PW6B95-D3(BJ)//ωB97X-D3(BJ) predicts that Pt(CH3)2(cod)(g) + SiCl4(g) → Pt(CH3)(cod)Cl(g) + SiCl3CH3(g) (cod: 1,5-cyclooctadiene) (remark: not checked against measurements; part of the path wasn't followed, so the barrier may be higher) has an enthalpy of activation at 298 K (singlet pathway, from separated reactants) of 115.0 kJ mol⁻¹. ωB97M-V//ωB97X-D3(BJ) predicts that the homogeneous gas-phase protolytic reaction between TaCl5 and CH3SH producing Ta(CH3S)Cl4 and HCl (remark: this method missed its lab check on activation energies) has an enthalpy of activation at 298 K (singlet pathway, from separated reactants) of 21.5 kJ mol⁻¹. PBE0-D3(BJ)//ωB97X-D3(BJ) predicts that the gas-phase protolysis WH2Cp2 + (CH3)2NNH2 → WH(CH3N(CH3)NH)Cp2 + H2 (remark: the same calculation in ωB97M-V missed its lab check on activation energies) has an enthalpy of activation at 298 K (singlet pathway, from separated reactants) of 258.8 kJ mol⁻¹. PBE0-D3(BJ)//ωB97X-D3(BJ) predicts that the gas-phase protolysis NiCp2 + PH3 → Ni(PH2)Cp + CpH (remark: the same calculation in ωB97M-V missed its lab check on activation energies; the saddle lies below the separated products) has a H(TS) − H(separated reactants) at 298 K on the triplet (S = 1) surface of 104.2 kJ mol⁻¹. ωB97M-V//ωB97X-D3(BJ) predicts that the formation of In(CH2)(CH3)2 and HF from In(CH3)3 and a free F atom via gas-phase abstraction (remark: this method missed its lab check on activation energies; the saddle lies below the separated products) has a ΔH‡ (298 K, doublet path, vs. separated reactants) of -160.6 kJ mol⁻¹. r2SCAN-D4//ωB97X-D3(BJ) gives the gas-phase protolysis Mo(N(CH3)2)4 + (CH3)3CNH2 → Mo((CH3)3CNH)(N(CH3)2)3 + HN(CH3)2 (remark: the same calculation in ωB97M-V missed its lab check on activation energies; part of the path wasn't followed, so the barrier may be higher) an enthalpy of activation at 298 K (singlet pathway, from separated reactants) of 73.8 kJ mol⁻¹. r2SCAN-D4//ωB97X-D3(BJ) predicts that the gas-phase ligand exchange Sn(N(CH3)2)4 + Al(CH3)3 → Sn(N(CH3)2)3(CH3) + Al(N(CH3)2)(CH3)2 (remark: not checked against measurements) has an enthalpy of activation at 298 K (singlet pathway, from separated reactants) of -58.7 kJ mol⁻¹. ωB97M-V//ωB97X-D3(BJ) gives the gas-phase oxidative addition IrCl(CO)3 + SiH2Cl2 → Ir(SiH2Cl)Cl2(CO)3 (remark: this method missed its lab check on activation energies) an enthalpy of activation at 298 K (singlet pathway, from separated reactants) of 100.5 kJ mol⁻¹. ωB97M-V//ωB97X-D3(BJ) gives the formation of Pt(CH3)2(NH2)2(CO) from Pt(CH3)2(CO) and N2H4 by gas-phase oxidative addition (remark: this method missed its lab check on activation energies; spin-contaminated) an enthalpy of activation at 298 K (singlet pathway, from separated reactants) of 141.2 kJ mol⁻¹. r2SCAN-D4//ωB97X-D3(BJ) gives the gas-phase oxidative addition RuCl2(CO)2 + H2O → RuH(OH)Cl2(CO)2 (remark: the same calculation in ωB97M-V missed its lab check on activation energies) an enthalpy of activation at 298 K (singlet pathway, from separated reactants) of 106.6 kJ mol⁻¹. ωB97M-V//ωB97X-D3(BJ) gives the bimolecular gas-phase insertion step SiF2 + SiCl(CH3)3 → CH3Si(CH3)2SiClF2 (remark: this method missed its lab check on activation energies) an enthalpy of activation at 298 K (singlet pathway, from separated reactants) of 71.5 kJ mol⁻¹. PW6B95-D3(BJ)//ωB97X-D3(BJ) predicts that the gas-phase silylation SiF4 + SiH2Cl2 → SiHCl2SiF3 + HF (remark: not checked against measurements) has an enthalpy of activation at 298 K (singlet pathway, from separated reactants) of 296.1 kJ mol⁻¹. ωB97M-V//ωB97X-D3(BJ) predicts that the homogeneous gas-phase protolytic reaction between SiF3NH2 and NH3 producing SiF2(NH2)2 and HF (remark: this method missed its lab check on activation energies) has an enthalpy of activation at 298 K (singlet pathway, from separated reactants) of 81.9 kJ mol⁻¹. CCSD(T)//ωB97X-D3(BJ) predicts that the bimolecular gas-phase insertion step SiF2 + CrO2Cl2 → CrO2(SiClF2)Cl (remark: the same calculation in ωB97M-V missed its lab check on activation energies; its basis overbinds saddles with such heavy atoms, so the barrier is probably too low) has an enthalpy of activation at 298 K (singlet pathway, from separated reactants) of 14.3 kJ mol⁻¹. PBE0-D3(BJ)//ωB97X-D3(BJ) predicts that the formation of MoCl6 from MoCl4 and Cl2 by gas-phase oxidative addition (remark: the same calculation in ωB97M-V missed its lab check on activation energies) has a H(TS) − H(separated reactants) at 298 K on the triplet (S = 1) surface of 63.3 kJ mol⁻¹. PBE0-D3(BJ)//ωB97X-D3(BJ) predicts that the homogeneous gas-phase protolytic reaction between Al(CH3O)(CH3)2 and CH3OH producing Al(CH3O)2(CH3) and CH4 (remark: the same calculation in ωB97M-V missed its lab check on activation energies) has an enthalpy of activation at 298 K (singlet pathway, from separated reactants) of -22.5 kJ mol⁻¹. ωB97M-V//ωB97X-D3(BJ) predicts that the gas-phase ligand exchange Pt(CH3)Cl(CO)2 + Al(CH3)3 → Pt(CH3)2(CO)2 + Al(CH3)2Cl (remark: not checked against measurements) has an enthalpy of activation at 298 K (singlet pathway, from separated reactants) of -22.8 kJ mol⁻¹. PBE0-D3(BJ)//ωB97X-D3(BJ) gives the gas-phase protolysis Hf(N(CH3)2)4 + CH3CH(CH3)OH → Hf(CH3CH(CH3)O)(N(CH3)2)3 + HN(CH3)2 (remark: the same calculation in ωB97M-V missed its lab check on activation energies) an enthalpy of activation at 298 K (singlet pathway, from separated reactants) of -48.9 kJ mol⁻¹. r2SCAN-D4//ωB97X-D3(BJ) gives Ta(CH3)3Cl2 + NH2 → Ta(CH2)(CH3)2Cl2 + NH3 (abstraction, gas phase) (remark: the same calculation in ωB97M-V missed its lab check on activation energies) a ΔH‡ (298 K, doublet path, vs. separated reactants) of 4.1 kJ mol⁻¹. CCSD(T)//ωB97X-D3(BJ) gives the protolytic ligand substitution of HfCl4(g) with CH3CH(CH3)OH(g) that produces Hf(CH3CH(CH3)O)Cl3(g) and releases HCl(g) (remark: the same calculation in ωB97M-V missed its lab check on activation energies; its basis overbinds saddles with such heavy atoms, so the barrier is probably too low) an enthalpy of activation at 298 K (singlet pathway, from separated reactants) of -12.1 kJ mol⁻¹. PW6B95-D3(BJ)//ωB97X-D3(BJ) gives the gas-phase formation of Sn(CH3)2Cl2 and Al(CH3)2Cl from Sn(CH3)Cl3 and Al(CH3)3 via ligand exchange (remark: not checked against measurements) an enthalpy of activation at 298 K (singlet pathway, from separated reactants) of -6.3 kJ mol⁻¹. r2SCAN-D4//ωB97X-D3(BJ) predicts that the gas-phase silylation Pt(MeCp)(CH3)3 + SiHCl3 → Pt(SiCl3)(MeCp)(CH3)2 + CH4 (remark: not checked against measurements; part of the path wasn't followed, so the barrier may be higher) has an enthalpy of activation at 298 K (singlet pathway, from separated reactants) of 97.4 kJ mol⁻¹. PW6B95-D3(BJ)//ωB97X-D3(BJ) gives the gas-phase formation of Pt(CH3)F5 and Ga(CH3)2F from PtF6 and Ga(CH3)3 via ligand exchange (remark: not checked against measurements; the saddle lies below the separated products; a far lower saddle may exist; strong spin-orbit coupling is left out) a H(TS) − H(separated reactants) at 298 K on the triplet (S = 1) surface of -260.0 kJ mol⁻¹. ωB97M-V//ωB97X-D3(BJ) gives the gas-phase abstraction Co(Me-amd)2 + H → Co(CH3NC(CH3)NCH2)(Me-amd) + H2 (Me-amd: N,N'-dimethylacetamidinate) (remark: this method missed its lab check on activation energies; spin-contaminated; part of the path wasn't followed, so the barrier may be higher) a H(TS) − H(separated reactants) at 298 K on the triplet (S = 1) surface of -11.8 kJ mol⁻¹. r2SCAN-D4//ωB97X-D3(BJ) predicts that the formation of RhHClF(CO)2 from RhCl(CO)2 and HF by gas-phase oxidative addition (remark: the same calculation in ωB97M-V missed its lab check on activation energies) has an enthalpy of activation at 298 K (singlet pathway, from separated reactants) of 26.7 kJ mol⁻¹. PW6B95-D3(BJ)//ωB97X-D3(BJ) (ωB97X-V for some structures) predicts that the homogeneous gas-phase protolytic reaction between RuH2(PF3)4 and HCl producing RuHCl(PF3)4 and H2 (remark: the same calculation in ωB97M-V missed its lab check on activation energies) has an enthalpy of activation at 298 K (singlet pathway, from separated reactants) of 149.2 kJ mol⁻¹. r2SCAN-D4//ωB97X-D3(BJ) gives the gas-phase protolysis Ir(acac)(CO)2 + CH3SH → Ir(CH3S)(CO)2 + Hacac (Hacac: acetylacetone (enol), acac: acetylacetonate) (remark: the same calculation in ωB97M-V missed its lab check on activation energies; the saddle lies below the separated products; part of the path wasn't followed, so the barrier may be higher) an enthalpy of activation at 298 K (singlet pathway, from separated reactants) of 14.3 kJ mol⁻¹. ωB97M-V//ωB97X-D3(BJ) gives the bimolecular gas-phase insertion step GeH2 + SiH(CH3)3 → CH3GeH2SiH(CH3)CH3 (remark: this method missed its lab check on activation energies) an enthalpy of activation at 298 K (singlet pathway, from separated reactants) of 72.4 kJ mol⁻¹. PBE0-D3(BJ)//ωB97X-D3(BJ) predicts that the homogeneous gas-phase protolytic reaction between MoF5 and HCOOH producing Mo(HCOO)F4 and HF (remark: the same calculation in ωB97M-V missed its lab check on activation energies; a lower saddle may exist) has a ΔH‡ (298 K, doublet path, vs. separated reactants) of -5.9 kJ mol⁻¹. PW6B95-D3(BJ)//ωB97X-D3(BJ) gives Al(C2H5)3 + NH2 → Al(CH3CH)(C2H5)2 + NH3 (abstraction, gas phase) (remark: the same calculation in ωB97M-V missed its lab check on activation energies; the saddle lies below the separated products) a ΔH‡ (298 K, doublet path, vs. separated reactants) of -69.5 kJ mol⁻¹. PW6B95-D3(BJ)//ωB97X-D3(BJ) gives the gas-phase silylation Ru(C2H5)Cp(CO)2 + SiH2Cl2 → Ru(SiHCl2)Cp(CO)2 + C2H6 (remark: not checked against measurements; part of the path wasn't followed, so the barrier may be higher; a lower saddle may exist) an enthalpy of activation at 298 K (singlet pathway, from separated reactants) of 153.7 kJ mol⁻¹. r2SCAN-D4//ωB97X-D3(BJ) predicts that the gas-phase formation of BBr2CH2CH3 and Al(C2H5)2Br from BBr3 and Al(C2H5)3 via ligand exchange (remark: not checked against measurements) has an enthalpy of activation at 298 K (singlet pathway, from separated reactants) of -5.9 kJ mol⁻¹.